Simulation summary

With DFT-r2SCAN, we obtain for Ga5AlP6 (C222) (-1.2% biaxial strain in the (001) plane) a lattice constant a of 5.391 Å, a unit-cell edge length b of 16.17 Å, a c-axis lattice parameter of 5.513 Å, a ρ_calc of 3.879 g/cc, a mean NN distance of 2.351 Å and a shortest Ga–neighbor distance in the first coordination shell of 2.351 Å.

With DFT-PBE, we obtain for Al1 In1 Se3 (R-3c) (at a pressure of 4 GPa) a lattice constant a of 6.699 Å, a c-axis lattice parameter of 17.10 Å, a ρ_calc of 5.679 g/cc, a mean NN distance of 2.534 Å, a shortest Al–neighbor distance in the first coordination shell of 2.526 Å and a maximum first-shell bond length around aluminum of 2.526 Å.

With PBE+D3(BJ), we obtain for Mo1 S3 Te1 W1 (P3m1) (ε_biax = -1.5% in the (0001) plane) a lattice constant a of 3.186 Å, a c-axis lattice parameter of 12.53 Å, a ρ_calc of 7.594 g/cc, a mean NN distance of 2.454 Å, a shortest S–neighbor distance in the first coordination shell of 2.397 Å and a maximum first-shell bond length around sulfur of 2.409 Å.

With DFT-PBEsol, we obtain for 4H-silicon carbide (-0.5% [0001] uniaxial strain) a lattice constant a of 3.079 Å, a c-axis lattice parameter of 10.02 Å, a ρ_calc of 3.236 g/cc, a mean NN distance of 1.883 Å, a shortest Si–neighbor distance in the first coordination shell of 1.882 Å and a maximum first-shell bond length around silicon of 1.888 Å. In experiments on unstrained SiC (4H, P63mc), a = 3.08 Å (may contain about 1 at% Al, X-ray diffraction) and the density is 3.2 g/cm³.